Computed values

tetragonal LaCr2Si2C (space group P4/mmm) was studied in GGA-PBEsol, where its electronic density of states near the Fermi level (within about 0.4 eV) equals 0.727 states/eV per atom, its spin polarization P close to the Fermi level equals 4.56 % and its maximum site-projected spin moment equals 0.227 Bohr magnetons.

Within LAK, a neutral Pt-on-Sb antisite defect in cubic LiMgPtSb (space group F-43m) (32-atom cell, from the pure elements) (remark: doubtful: it includes the strain energy of another functional's geometry) is found to have a defect formation enthalpy ΔH_f of -0.64 eV.

Within r²SCAN, Mo at the Nb position (site 3 of 7) in trigonal TiNb7Al4C4 (space group P3m1) (14.3% Mo) is found to have an electronic density of states near the Fermi level (within about 0.4 eV) of 0.374 states/eV per atom.

monoclinic Pd4AuIn (100) (space group C2/m) (16.8 Å film) was studied in HISS (remark: doubtful), where its electronic density of states near the Fermi level (within about 0.2 eV) equals 0.272 states/eV per atom.

Sb at the W position in hexagonal WMo2VTe8 (space group P-6m2) (1 in 4) was studied in r²SCAN+rVV10 (remark: doubtful: the moment doesn't fit the electron count, so bands are partly filled on this k-mesh), where its cell spin magnetic moment equals 4.34 Bohr magnetons and its maximum site-projected spin moment equals 1.268 Bohr magnetons.

Within BLYP, orthorhombic Cr5Al (010) (space group Cmmm) (12.1 Å film) (remark: doubtful: it includes the strain energy of another functional's geometry) is found to have a surface energy γ of 2.34 J m⁻².

Within MACE-MPA-0 (machine-learned potential), monoclinic Cu2MgZnP4O14 (space group C2) is found to have a formation enthalpy of -2.08 eV/atom.

Within HSE06+D3(BJ), TaMo3Se4S2Te2 (space group Cm) (remark: doubtful: it includes the strain energy of another functional's geometry) is found to have a formation enthalpy of -0.72 eV/atom.

Within r²SCAN, Sn at the Ga position (site 3 of 3) in triclinic ordered In0.625Ga0.375Sb (space group P1) (1 in 6) is found to have a calculated ε(lowest unoccupied) − ε(highest occupied) of 0.000 eV.

Within optB88-vdW, the (001) surface of CsRb4I5 (space group Immm) (13.0 Å film) is found to have a calculated E_gap of 3.19 eV.

monoclinic FrCsH2O2 (space group Cm) was studied in PET-MAD-S 1.6 (machine-learned potential), where its cell volume per atom equals 19.3 Å³/atom.

Within r²SCAN, Y8BTe4S3 (space group R-3m) is found to have an electronic density of states near the Fermi level (within about 0.4 eV) of 0.318 states/eV per atom.

Within r²SCAN+SOC, the (10-10) surface of La3RhAg2In3 (space group P-62m) (13.0 Å film) is found to have a WF of 2.68 eV.

Within GGA-PBEsol, tetragonal NiAgCu5 (100) (space group I4mm) (3.9 Å film) is found to have a WF of 4.47 eV.

Within vdW-DF-C09, orthorhombic In2GaP2Sb (010) (space group Imm2) (18.8 Å film) is found to have a CBM depth below vacuum of 3.87 eV.

orthorhombic Mg2GeO4 (010) (space group Pbam) (13.5 Å film) was studied in MACE-MPA-0+D3(BJ) (machine-learned potential), where its surface energy γ equals 1.62 J m⁻².

A neutral N vacancy in Sc4CN (space group P2/m) (24-atom cell, from the pure elements) was studied in GGA-PBEsol, where its defect formation enthalpy ΔH_f equals 4.53 eV.

Within HSE, Ru at the Co position in cubic NbCoCuIn (space group F-43m) (1 in 8) is found to have a calculated ε(lowest unoccupied) − ε(highest occupied) of 0.000 eV.

cubic PtCu2Al (110) (space group F-43m) (8.4 Å film) was studied in r²SCAN, where its average nearest-neighbour interatomic distance equals 2.524 Å, its height difference between the highest and lowest nuclei in the film equals 6.406 Å and its minimum interatomic distance equals 2.508 Å.

Within r²SCAN+D3(BJ), a two-dimensional crystal of orthorhombic ordered GaSe0.75S0.25 (space group Pmc2_1) (2 layers) is found to have a cleaving energy of 0.27 J m⁻².

Within r²SCAN, LaU3As4 (space group Pm-3m) is found to have a formation enthalpy of -1.31 eV/atom.

A neutral Cd-on-Sr antisite defect in tetragonal Rb2SrCdAs2 (space group P-4m2) (24-atom cell) was studied in r²SCAN, where its calculated largest gap near E_F equals 0.707 eV and its calculated ε(lowest unoccupied) − ε(highest occupied) equals 0.707 eV.

Within GGA-PBEsol, orthorhombic CaCu4SbAs (space group Cmmm) is found to have an electronic density of states near the Fermi level (within about 0.4 eV) of 0.246 states/eV per atom and a ΔE_mix vs. P42/mnm CaCu4Sb2 and P42/mnm CaCu4As2 of 11.82 meV atom⁻¹.

O at the Cl position (2-fold site) in tetragonal KMnCl3 (space group I4/mcm) (1 in 24) was studied in r²SCAN+rVV10, where its substitution energy E_sub equals 1.16 eV.